Calculated properties

r²SCAN gives a (1 0 1)-oriented LaRhAsF surface (P4/nmm, no. 129) (thickness t = 10.9 Å) an average distance from each atom to its closest neighbor of 2.448 Å, a slab thickness d between the centres of the outermost atoms of 10.16 Å and a smallest interatomic separation of 2.388 Å.
r²SCAN predicts that a (1 0 0)-oriented CuAl2-type FeGe2 surface (thickness t = 11.6 Å) has an average distance from each atom to its closest neighbor of 2.466 Å, a slab thickness d between the centres of the outermost atoms of 10.78 Å and a smallest interatomic separation of 2.409 Å.
PBEsol gives a (010) slab of Ca3PdCu intermetallic (thickness ≈ 8 Å, indices referred to the ordered cell, Ba substituted for the outermost Ca) an average distance from each atom to its closest neighbor of 2.789 Å, a z_max − z_min of the atomic positions of 7.994 Å and a nearest-neighbour distance from a substitution site to the rest of the slab of 3.019 Å.
r²SCAN+D3(BJ) gives a nanosheet of vanadium telluride (VTe4) (P4/nbm, no. 125) (2-layer slab) an average distance from each atom to its closest neighbor of 2.861 Å, a z_max − z_min of the atomic positions of 10.47 Å and an avg. interlayer spacing of 7.173 Å.
HSE06+D3 gives a nanosheet of 4H-AgI (P6_3mc, no. 186) (4-layer slab) an average distance from each atom to its closest neighbor of 2.866 Å, a z_max − z_min of the atomic positions of 26.17 Å and an avg. interlayer spacing of 7.372 Å.
PBEsol predicts that the (11-20) surface plane of HfAgZn intermetallic (P-6m2, no. 187) (thickness t = 11.3 Å) has an average distance from each atom to its closest neighbor of 2.705 Å, a slab thickness d between the centres of the outermost atoms of 9.310 Å and a smallest interatomic separation of 2.549 Å.
r²SCAN predicts that the (1 0 0) surface plane of Co2NiAgAl4 intermetallic (Cmmm, no. 65) (thickness t = 12.1 Å) has an average distance from each atom to its closest neighbor of 2.459 Å, a slab thickness d between the centres of the outermost atoms of 11.41 Å and a smallest interatomic separation of 2.390 Å.
r²SCAN gives the (11-20) surface of Ba2PdGe (R3m) (4.5 Å film) an average distance from each atom to its closest neighbor of 2.795 Å, a slab thickness d between the centres of the outermost atoms of 2.534 Å and a smallest interatomic separation of 2.499 Å.
r²SCAN gives the (11-20) surface of CaPdZnGa (R3m) (4.3 Å film) an average distance from each atom to its closest neighbor of 2.624 Å, a slab thickness d between the centres of the outermost atoms of 2.421 Å and a smallest interatomic separation of 2.483 Å.
r²SCAN predicts that the (1 1 0) surface plane of MgTiZn2 intermetallic (Fm-3m, no. 225) (thickness t = 4.5 Å) has an average distance from each atom to its closest neighbor of 2.669 Å, a slab thickness d between the centres of the outermost atoms of 2.831 Å and a smallest interatomic separation of 2.586 Å.
r²SCAN gives the (10-10) surface plane of Ir5Pd intermetallic (P-3m1, no. 164) (thickness t = 7.0 Å) an average distance from each atom to its closest neighbor of 2.631 Å, a slab thickness d between the centres of the outermost atoms of 5.934 Å and a smallest interatomic separation of 2.597 Å.
PBEsol predicts that the (100) surface of Ag2AlBSe4 (I-4) (11.5 Å film) has an average distance from each atom to its closest neighbor of 2.237 Å, a slab thickness d between the centres of the outermost atoms of 11.07 Å and a smallest interatomic separation of 2.018 Å.